First-principles data

Q: What does DFT-PBEsol give for NiLaSi(110) surface (space group I41md) (thickness t = 4.4 Å)?
A: The vacuum work function is 2.97 eV.

Q: What does DFT (LDA) give for a vanadium dopant on a hafnium site in a sheet of HfSTe (with 25% vanadium and +2% equibiaxial strain in the sheet plane) (remark: doubtful)?
A: The vacuum work function is 5.45 eV.

Q: What does DFT-PBEsol give for NiCo2Si6(11-20) surface (space group P-3m1) (thickness t = 5.7 Å)?
A: The vacuum work function is 4.91 eV.

Q: What does DFT-PBEsol give for InNi2Sc2(100) surface (space group P4/mbm) (thickness t = 3.5 Å)?
A: The vacuum work function is 3.21 eV.

Task: estimate the DFT-PBE result for rock-salt ytterbium(II) sulfide(001) surface (space group Fm-3m) (thickness t = 8.5 Å).
Answer: vacuum work function 2.47 eV

Task: estimate the DFT-PBEsol result for ordered NbAs0.5P0.5(010) surface (space group Imm2) (thickness t = 5.1 Å).
Answer: vacuum work function 4.46 eV

Q: What does DFT-PBEsol give for ordered Zr0.5Ti0.5Si2(110) surface (space group F222) (thickness t = 4.3 Å)?
A: The vacuum work function is 3.73 eV.

Q: What does PBE+D3(BJ) give for a 2D form of ordered Hf0.5Ti0.5SSe (space group Pm) (layer count 2)?
A: The vacuum work function is 5.50 eV.

Q: What does DFT (LDA) give for a 2D form of SnTaSe4 (space group P2/m) (thickness 1 layer)?
A: The vacuum work function is 5.68 eV.

Q: What does DFT (LDA) give for a (110) film of NaBi (about 7 Å thick ({100} on the underlying cubic axes))?
A: The vacuum work function is 4.01 eV.

Task: estimate the revTPSS result for ordered Al0.5Ga0.5N(10-10) surface (space group R-3m) (thickness t = 5.1 Å).
Answer: vacuum work function 3.96 eV

Task: estimate the DFT-PBEsol result for FeMn(110) surface (space group P4/mmm) (thickness t = 8.6 Å) (remark: doubtful).
Answer: vacuum work function 4.91 eV

Task: estimate the DFT-PBEsol result for CoPtO2(11-20) surface (space group R-3m) (thickness t = 7.0 Å).
Answer: vacuum work function 4.61 eV

In experiments on CoSi (P213), the work function is 4.87 eV (polycrystal).
Q: What does DFT-PBEsol give for CsCl-type cobalt monosilicide(110) surface (thickness t = 7.8 Å)?
A: The vacuum work function is 4.92 eV.

Task: estimate the DFT-PBE result for the (11-20) surface of CoNiSi4 (space group R-3m) (7.5 Å film).
Answer: vacuum work function 4.97 eV

Task: estimate the DFT-PBEsol result for Al3Cu(010) surface (space group C2/m) (thickness t = 8.4 Å).
Answer: vacuum work function 4.12 eV

Q: What does DFT-PBE give for a (110)-oriented film of indium(III) phosphide (roughly 8 angstroms thick)?
A: The vacuum work function is 4.74 eV.

Task: estimate the DFT (r2SCAN) result for Nb2CP MAX phase(11-20) surface (thickness t = 4.9 Å).
Answer: vacuum work function 4.26 eV

Q: What does r2SCAN+D3(BJ) give for GaAuLi2(110) surface (space group F-43m) (thickness t = 8.7 Å)?
A: The vacuum work function is 3.93 eV.

Q: What does DFT (LDA) give for the (110) surface of half-Heusler ZrNiSn (space group F-43m) (6.4 Å film)?
A: The vacuum work function is 4.39 eV.

Q: What does DFT-PBEsol give for ZrHf2CN2(10-10) surface (space group P-3m1) (thickness t = 11.3 Å)?
A: The vacuum work function is 3.41 eV.

Task: estimate the DFT-PBEsol result for BaLi4P2(110) surface (space group I41/amd) (thickness t = 4.9 Å).
Answer: vacuum work function 3.29 eV

Q: What does DFT-PBEsol give for Hg2La(11-20) surface (space group P6/mmm) (thickness t = 5.0 Å)?
A: The vacuum work function is 3.72 eV.

Experimentally, HfSi2 (Cmcm) has a work function of 4.51 eV (298 K).
Task: estimate the DFT (r2SCAN) result for C49 hafnium disilicide(100) surface (space group Cmcm) (thickness t = 9.1 Å).
Answer: vacuum work function 4.64 eV

Task: estimate the PBE+D3(BJ) result for a 2D form of VHf2Se6 (space group C2/m) (layer count 2).
Answer: vacuum work function 5.43 eV

Task: estimate the DFT-PBE result for a (001)-oriented film of CaGe (roughly 8 angstroms thick).
Answer: vacuum work function 3.33 eV

Task: estimate the DFT-PBE result for a (0001)-oriented film of copper (~13 Å thick, outermost Cu replaced by Rh).
Answer: vacuum work function 5.44 eV

Task: estimate the DFT (LDA) result for AlYSi(110) surface (space group Cmcm) (thickness t = 11.2 Å).
Answer: vacuum work function 4.23 eV

Q: What does DFT-PBE give for Sn2AuCu2Ag(100) surface (space group I4mm) (thickness t = 6.3 Å)?
A: The vacuum work function is 4.35 eV.

Experiment gives TaC (Fm-3m) a work function of 3.8 eV.
Q: What does DFT-PBE give for rock-salt tantalum monocarbide(110) surface (thickness t = 14.3 Å)?
A: The vacuum work function is 4.07 eV.

Task: estimate the DFT-PBE result for B2 FeCo(110) surface (space group Pm-3m) (thickness t = 8.0 Å).
Answer: vacuum work function 4.87 eV

Q: What does DFT-PBE give for the (100) surface of Ca2CuO2Cl2 (space group I4/mmm) (7.7 Å film)?
A: The vacuum work function is 4.99 eV.